Calculated properties

r²SCAN predicts that SrCu2GeS4 [P3121] has a shear modulus μ of 33 GPa and a Young's modulus E of 85 GPa.
r2SCAN, with faces that a learned potential relaxed and DFT didn't predicts that BaSrPt2O6 [P21/c] has an E_f (5 nm NP, from slabs relaxed by MLIP, not DFT) of -1.597 eV/atom.
r2SCAN+rVV10 predicts that KNa2Zr5Ni4Cu2Sn6 [P3m1] has a ΔE_f of -0.5 eV/atom.
r2SCAN+rVV10, against HSE06's band edges gives a beryllium dopant on a boron site in CdAlBS4 [I-4] a dopant acceptor level above the VBM of 0.99 eV and an energy separation between the deepest defect level and the nearest band edge of 0.99 eV.